At the HSE level, a neutral vacancy on the antimony sublattice (V$_{Sb}$) (site 4 of 6) in InGa$_{7}$Sb$_{8}$ in Pmm2 (32-atom supercell, elemental reference states) (remark: doubtful: it includes the strain energy of another functional's geometry) shows an E$_{form}$ of 4.04 eV.

According to WC, a neutral Se vacancy (site 2 of 4) in a sheet of Hf3TiSe8 (36-atom cell, from the pure elements) (remark: doubtful: it includes the strain energy of another functional's geometry) has an E$_{form}$ of 2.25 eV.

At the HSE level, a neutral vacancy on the hydrogen sublattice (V$_{H}$) in Li$_{2}$SrAsH in Cmcm (40-atom supercell, elemental reference states) (remark: doubtful: it includes the strain energy of another functional's geometry) shows an E$_{form}$ of 1.13 eV.

According to HSE, a neutral vacancy on the lead sublattice (V$_{Pb}$) in Pb$_{2}$CdS$_{3}$ in P$\bar{3}$m1 (24-atom supercell, elemental reference states) (remark: doubtful: it includes the strain energy of another functional's geometry) has an E$_{form}$ of 2.53 eV.